Computed values

With r²SCAN, we obtain for YAg9Bi2 (P-1) a lattice constant a of 5.644 Å, a lattice constant b of 5.645 Å and a lattice constant c of 9.712 Å.